* Au₃La₃SbP₂H₃ (space group R3): PET-OMAD-S (machine-learned potential) Hill shear modulus 39.44 GPa, VRH Young's modulus 101.8 GPa, single-crystal elastic constant C11 157.4 GPa, single-crystal elastic constant C12 67.53 GPa, single-crystal elastic constant C13 50.93 GPa, single-crystal elastic constant C33 99.48 GPa
* GaPdZrLi (space group F-43m): WC m_e* 1.12 m₀
* ordered Zr₀.₅Ti₀.₅S₂Br₂ (space group C2): rVV10 (remark: without LO-TO splitting) highest-frequency Γ mode without LO–TO splitting 533 cm-1
* PbSnSSe (space group R-3m), -1% biaxial strain in the (0001) plane: r²SCAN min. optical phonon freq. at Γ (imag. as negative) -37.47 cm-1
* Mo₂WSe₂Te₄ (space group P-6m2), -4.5% biaxial strain in the (0001) plane: rVV10 elastic strain energy 54.82 meV atom⁻¹, avg. in-plane stress (+ = tension) -8.305 GPa
* ordered Mg₀.₂Zn₀.₈S₀.₈Se₀.₂ (space group R3m): GGA-PBEsol atomic volume 20.4 Å3/atom
* ordered Zn₀.₅Cd₀.₅Ge₀.₅Si₀.₅As₂ (space group I-4): GGA-PBEsol atomic volume 23.1 Å3/atom
* ordered ZnSn₀.₅Si₀.₅N₂ (space group I-4), +2% biaxial strain in the (001) plane, other dimensions held: DD-RSH-CAM computed E_g^dir 3.133 eV
* Sc2ZrIn (space group Pmm2): LDA atomic volume 21.5 Å3/atom
* HfRePtSe6 (space group P3m1), on the lattice of HfZrPtSe6: rVV10 net magnetization 0.11 μ_B/atom
* NiCo₃Rh₂Ti₂ (space group Fmmm), +1.2% uniaxial strain along [001]: r²SCAN cell length a 7.184 Å, cell length b 7.293 Å, cell parameter along the c axis 7.451 Å, ρ 9.137 g/cm3, mean NN distance 2.559 Å, minimum distance from Co to its nearest neighbors 2.559 Å
* AlAg₂Ca₂ (space group Immm): r²SCAN (remark: without LO-TO splitting) highest-frequency Γ mode without LO–TO splitting 257 cm-1
* LaAuSn (space group P63mc), +2% biaxial strain in the (0001) plane: GGA-PBEsol elastic strain energy 9.500 meV atom⁻¹, avg. in-plane stress (+ = tension) 2.982 GPa
* Ir₃Ru (space group Fmmm): HSE06 electronic density of states near the Fermi level (within about 0.4 eV) 0.698 states/eV per atom
* AlGaBSb₃ (space group Imm2): r²SCAN Γ-point frequency of the computational cell's topmost phonon branch 506.7 cm-1
* MgSiPAs (space group I2₁2₁2₁): TASK m_e* 0.34 m₀